First-principles data

compound, system, functional, remark, shortest bond length Al-Cl [Å], longest bond length Al-Cl [Å], shortest bond length Al-W (to the surface) [Å], longest bond length Al-W (to the surface) [Å], height above the adsorbate-free surface's top heavy atom [Å]
bare W(110), "Al atom (bonded to 3 Cl, and to 3 W of the surface) of intact adsorbed AlCl3, coverage 0.88 per nm²", r²SCAN+rVV10, "at best metastable, as a reacted form is lower", 2.10, 2.26, 2.70, 2.94, 2.4